Calculated properties

We ran r²SCAN+rVV10 on single Zr atom on free-standing ML 1T-ZrS2 with a top-bottom S vacancy pair at the shortest possible separation (where it lands) (remark: this method missed its lab check) and found that its distance from the sheet's mid-plane is 2.33 Å.

When the point defect Cr_Ga in β-Ga2O3 (octahedral Ga site, charge +1, 2 unpaired electrons, no free-carrier scattering, averaged over directions) is calculated with PBEsol (partly with r²SCAN force constants) + T-matrix and Boltzmann transport (remark: the same calculation in r2SCAN missed its lab check on dopants that give free carriers; the defect's scattering is probably a little low; leaves out scattering by the defect's spin or reorientation; the change in the bonds probably reaches beyond the atoms calculated; sensitive to a small gap between the defect's levels), the lattice thermal conductivity at 300 K (1e17 defects/cm³) is 17.0 W/(m K), the lattice thermal conductivity at 300 K (1e18 defects/cm³) is 16.9 W/(m K), the lattice thermal conductivity at 300 K (1e19 defects/cm³) is 16.8 W/(m K), the lattice thermal conductivity at 300 K (1e20 defects/cm³) is 15.2 W/(m K) and the lattice thermal conductivity at 300 K (1e21 defects/cm³) is 9.95 W/(m K).

We ran r²SCAN ΔSCF on r²SCAN+rVV10 geometries on a C atom (in C10H24N3W; bonded to N and 3 C; one of 2 alike) of reacted W(NtBu)2(NMe2)2 (split into C10H24N3W (on Al and N) and C2H6N (on Al)) on clean (10-10) surface of AlN (coverage 0.59 per nm²) (remark: not checked against measurements; other products may be lower) and found that its core-level C 1s binding-energy shift (relative to C bonded to N and 3 C in gaseous W(NtBu)2(NMe2)2) is 0.26 eV, its initial-state part of the C 1s shift (relative to C bonded to N and 3 C in gaseous W(NtBu)2(NMe2)2) is 1.28 eV and its final-state (screening) part of the C 1s shift (relative to C bonded to N and 3 C in gaseous W(NtBu)2(NMe2)2) is -1.02 eV.

We ran HSE06 at r²SCAN's lattice on the Cu_Ga–H_i pair in GaAs (charge -1, C3v symmetry) and found that its bond length H-As (at the defect, 64-site cell, one k-point) is 1.524 Å.

When rocksalt-structured ZnO with substitutional In (12.5% of cation sites) and charge-compensating cation vacancies (6.25% of cation sites) (stress-free, one quasi-random Zn39In6O48 cell) is calculated with r²SCAN+rVV10, the effective coordination number of Zn is 5.6, the mean bond length of Zn is 2.116 Å, the effective coordination number of In is 5.9, the mean bond length of In is 2.160 Å, the effective coordination number of O is 5.4 and the mean bond length of O is 2.127 Å.

We ran G₀W₀@r²SCAN + r²SCAN relaxation energies on the point defect Pd_i in ceria (CeO2) (Fm-3m, #225) (remark: a lower state may be missing; less sure for a partly filled d or f shell; r2SCAN misplaces the host's 4f levels; a charge may not be stable; the host's gap may be too narrow; not converged with the cell's size; not checked against measurements) and found that its transition level above valence band (+3/+2) is 1.04 eV.

When polar orthorhombic (Pca21) HfO2 with Sc on 12.5% of the cation sites and Mo on 6.25% of the cation sites (stress-free, one quasi-random Hf26Sc4Mo2O64 cell, single domain, axis 1 the long one and 3 along the polarization as counted from fluorite) is calculated with DFT-r2SCAN (remark: not checked against measurements), the piezoelectric constant d33 is -2.1 pm/V, the piezoelectric constant d31 is -7.7 pm/V, the piezoelectric constant d32 is -1.9 pm/V, the piezoelectric constant d15 is -6.8 pm/V, the piezoelectric constant d24 is 6.3 pm/V and the piezoelectric constant d33,f of a clamped film (along c) is -4.22 pm/V.

We ran r²SCAN on r²SCAN+rVV10 geometries on an Al atom (bonded to 3 C, and to O of the surface) of intact adsorbed AlMe3 on 4H-SiC(0001), with one OH on each top Si atom (coverage 1.02 per nm²) (remark: an idealized termination) and found that its Bader charge of Al (ground state) is 2.31 e, its Bader charge of Al (with the core hole, counting its charge) is 2.38 e and its adsorbate's gain of Bader electrons with the core hole (which overstates the charge transfer) is 0.14.

When the reaction BCl* → B* + Cl* (decomposition of an adsorbed fragment; the group's Cl moves to a surface Ge atom that is bonded to its site) bridging neighbouring atoms of two dimers in one row (Ge and Ge) on Ge(001)-(2×1), bare except at the reaction site (2.56 nm² cell) is calculated with transition-state theory on rev-vdW-DF2//r²SCAN+rVV10 (remark: r2SCAN+rVV10 missed its lab check on barriers; the reference surface relaxed to a lower form; the surface rearranged as it relaxed), the log10 of the rate constant of crossing the barrier in s⁻¹ (300 °C) is 0.4, the log10 of the rate constant of crossing the barrier in s⁻¹ (400 °C) is 2.2 and the log10 of the rate constant of crossing the barrier in s⁻¹ (500 °C) is 3.6.

We ran G0W0@ωB97X-D3(BJ)//ωB97X-D3(BJ) on gaseous SbH(NEtMe)2 (name: bis(ethylmethylamido)hydridoantimony) (remark: not checked against measurements) and found that its binding energy of occupied level 8 (counted from the highest, with levels of like energy grouped) is 13.7 eV, its binding energy of occupied level 9 (counted from the highest, with levels of like energy grouped) is 14.1 eV, its binding energy of occupied level 10 (counted from the highest, with levels of like energy grouped) is 14.7 eV, its binding energy of occupied level 11 (counted from the highest, with levels of like energy grouped) is 15.1 eV, its binding energy of occupied level 12 (counted from the highest, with levels of like energy grouped) is 15.6 eV and its binding energy of occupied level 13 (counted from the highest, with levels of like energy grouped) is 16.1 eV.

We ran r²SCAN ΔSCF on r²SCAN+rVV10 geometries on a Cl atom (bonded to 3 W of the surface) of the adsorbed product of the step MoO2Cl2 → MoO2Cl* + Cl* on 0.5 ML O(3-fold hollow)/W(110)-(2×1) (coverage 0.88 per nm²) (remark: not checked against measurements; the product may have lower forms) and found that its core-level Cl 2p3/2 binding-energy shift (relative to Cl bonded to Mo in gaseous MoO2Cl2, after adding the adsorbate-free surface's work function) is -2.29 eV, its initial-state part of the Cl 2p3/2 shift (relative to Cl bonded to Mo in gaseous MoO2Cl2, after adding the adsorbate-free surface's work function) is 0.53 eV and its final-state (screening) part of the Cl 2p3/2 shift (relative to Cl bonded to Mo in gaseous MoO2Cl2, after adding the adsorbate-free surface's work function) is -2.82 eV.

When the S_O–O_i pair in alpha-quartz SiO2 (P3221, #154) (charge -1, spin 1/2, about C1 symmetry, nucleus: S with 1 Si at 2.09 Å and 1 O at 2.40 Å, part of the defect and with the most spin) is calculated with DFT-HSE06 (remark: this charge is never the stable one), the quadrupole coupling eQVzz/h of ³³S is -37.5 MHz, the field-gradient asymmetry η is 0.66, the net spin on the atom (in its Voronoi cell) is 0.743 electrons, the net s spin on the atom (in its PAW sphere) is 0.013 electrons, the net p spin on the atom (in its PAW sphere) is 0.470 electrons and the net d spin on the atom (in its PAW sphere) is 0.001 electrons.